At the LDA on r²SCAN+rVV10 geometries level, a ferroelectric Pca2_1 Hf0.5Zr0.5O2(001) film sandwiched between Mo(110) electrodes under short-circuit conditions (8 cation planes thick, ordered alloy, bcc Mo strained to fit the film, abrupt single-domain model, polarization counted from cubic fluorite, with Al in place of the metal of the electrode's first plane at its top interface, polarized away from the top interface) (remark: the same calculation in HSE06 missed its lab check; an electrode reconstructed) shows a Φn (P pointing away from the interface) of 0.96 eV, an electron SBH at the interface on the head side of the polarization vector of 1.18 eV, a depth of the valence-band maximum below the electrode Fermi level (P away from the interface) of 3.02 eV and a hole barrier height for polarization directed toward the interface of 2.81 eV. According to HSE06 on r²SCAN geometries, an O atom (bonded to 2 Ga and 1 Zn; 3.09 Å from the defect) at an O vacancy with one H 2.8 Å away (charge -1; as H on metal; the missing O was bonded to 3 Ga; the metals nearest to the vacant site are Ga at 1.5 Å, Ga at 1.6 Å, Ga at 2.5 Å, Zn at 3.3 Å and Zn at 3.7 Å) in amorphous Ga-Zn mixed oxide with a molar Ga-to-Zn ratio of 1:2 (remark: such values missed their lab check; a learned potential made the glass; metals trap two of the electrons, and in HSE06 such forms are almost never as stable as charge +1; the sign means little, as η is near 1) has a C_Q (e²qQ/h) of ¹⁷O of 4.94 MHz. According to r²SCAN on r²SCAN+rVV10 geometries, a free-standing (011) film of 8 cation layers cut from polar orthorhombic (Pca21) HfO2 (polar axis c, 1×2 cell, with 3 × (F⁻ added on the positive face and O replaced by F on the negative face) per 74 Å² cell) (remark: not checked against measurements; includes the effect of the field from its faces' net charge; the bare film is only metastable; it may have no barrier to the lower form; only metastable) has a total-energy change from the pristine slab per charge pair introduced at the surfaces, with HF as reactant and H2O as product (negative = exothermic) of -3.396 eV. According to r2SCAN meta-GGA, an interstitial H atom next to a Sn atom occupying an In lattice site (H(i)–Sn(In)) in CuAu-I ordered InGaAs2 (P-4m2) (In and Ga in alternate (001) planes (the real alloy is mostly random), charge 0, Cs symmetry, local vibrational mode: the highest of 3, mainly a stretch of Sn-H) has a harmonic wavenumber of 1436 cm-1, a harmonic mode frequency ω (64-site supercell, Brillouin zone sampled at one point) of 1462 cm-1 and a wavenumber ν̃ in the harmonic approximation for ²H on the defect's H site of 1018 cm-1. According to PBEsol ΔSCF on r²SCAN+rVV10 geometries, a C atom (in C7H9; bonded to 2 H and 2 C) of the adsorbed product of the step Ru(EtCp)2 → Ru(EtCp)* + EtCp* on bare Ru(0001) (coverage 0.99 per nm²) (remark: its lab check passed, but had no case like this; the product may have lower forms) has a C 1s core-level binding energy relative to EF (calibrated against one experimental peak) of 285.10 eV. At the r²SCAN-D4//ωB97X-D3(BJ) level, the gas-phase dissociation RuH(iPr-amd)(CO)2 → RuH(CO)2 + iPr-amd (iPr-amd: N,N'-diisopropylacetamidinato) (remark: not checked against measurements) shows a D_0 of 4.23 eV. At the HSE06 on r²SCAN geometries level, an O atom (bonded to 4 Zn at 1.92 to 2.03 Å) in amorphous Ga-Zn mixed oxide with a molar Ga-to-Zn ratio of 1:5 (defect-free, quenched sample 6) (remark: such values missed their lab check; a learned potential made the glass) shows a C_Q (e²qQ/h) of ¹⁷O of -1.01 MHz. According to HSE06 on r²SCAN geometries, an O atom (bonded to 1 In and 2 Ga; 3.21 Å from the defect) at interstitial H (charge +1; as a hydroxyl; nearest metals Ga at 2.4 Å, Ga at 2.4 Å, Ga at 3.0 Å, Ga at 3.1 Å and In at 3.4 Å) in amorphous In-Ga oxide (In:Ga = 1:2) (remark: such values missed their lab check; a learned potential made the glass) has a C_Q (e²qQ/h) of ¹⁷O of 4.85 MHz. At the r²SCAN+rVV10//rev-vdW-DF2 level, the elementary step CH3OH* → CH3O* + H* on O-covered Mo(110) with 10.7 preadsorbed O atoms per nm² (1.12 nm² cell) (remark: not checked against measurements; the layer rearranges into a lower form than its reference; the layer has a lower arrangement that the search missed) shows a reaction energy at infinite separation of the adsorbed species of -1.39 eV. According to DD-RSH-CAM, a Pd atom occupying a Ti lattice site (Pd(Ti)) in anatase titanium(IV) oxide has a minimum Pd–O interatomic distance in charge state +2 of 1.91 Å, a displacement of Pd from the lattice site in charge state +2 of 0.05 Å, a minimum Pd–O interatomic distance in charge state +1 of 1.93 Å, a displacement of Pd from the lattice site in charge state +1 of 0.02 Å, a minimum Pd–O interatomic distance in charge state 0 of 1.96 Å and a displacement of Pd from the lattice site in charge state 0 of 0.00 Å. According to HSE06 hybrid DFT, a Zr atom occupying a Sc lattice site next to an Al atom occupying a Sc lattice site (Zr(Sc)–Al(Sc)) in cubic scandium sesquioxide (Ia-3) (in its lowest form at each charge) (remark: not checked against measurements) has a (0/-1) thermodynamic transition level above the valence band edge of 5.15 eV, a pressure dependence of the (0/-1) level above EV, d(ET − EV)/dP of 18 meV/GPa and a pressure coefficient of the (0/-1) transition level relative to the conduction band, as depth below the CBM of -10 meV/GPa. According to r²SCAN+rVV10 on rescaled r²SCAN geometries, interstitial O in Ta4N5 (I4/m) (under 1 bar of O2, if no compound forms) (remark: not checked against measurements) has a log10 of the oxygen solubility (atoms per host atom) at 100 °C of -12.1, a log10 of the oxygen solubility (atoms per host atom) at 400 °C of -9.0 and a log10 of the oxygen solubility (atoms per host atom) at 800 °C of -7.5. At the ωB97M-V//ωB97X-D3(BJ) level, the gas-phase protolysis Nb(NH2)2Cl3 + NH3 → Nb(NH2)3Cl2 + HCl (remark: this method missed its lab check on activation energies; the saddle lies below the separated products) shows a 298 K activation enthalpy for the singlet channel measured from the separated-reactant asymptote of 27.8 kJ mol⁻¹. According to rev-vdW-DF2//r²SCAN+rVV10, the reaction Hf(NMe2)* + 3 F* → Hf vacancy + HfF3(NMe2)(g) at a top Hf atom (originally bonded to 6 F; already out on the surface, 6.3 Å from its lattice site) on fluorinated m-HfO2(-111), F areal density 18.3 × 10¹⁴ cm⁻² (in a rebuilt form of the surface, 1.31 nm² cell) (remark: not checked against measurements; includes a rearrangement of the surface; the surface has many rebuilt forms, and lower ones may exist; the surface is metastable, as it has a lower form) has an energy to desorb the etch product of 2.17 eV. According to RPBE//r²SCAN+rVV10, rearranged bare monoclinic ZrO2(001) after adsorption of 0.9 HF/nm² (1.07 nm² cell) has a modification-induced vacuum level shift, measured against the potential deep inside the slab of -0.38 eV. At the r²SCAN+rVV10 on rev-vdW-DF2 geometries level, an ordered monolayer of the alcohol C4H10O (R-OH → RO* + H*, R = butyl, H* on a surface anion) on clean MgO(100) surface (4.55 molecules per nm², 2 per cell) (remark: this kind of calculation missed its lab check; such changes were mostly too negative; protons moved, so the layer isn't quite the equation's product) shows a ΔWF upon coating (vacuum-level offset, band bending not included) of 0.10 eV.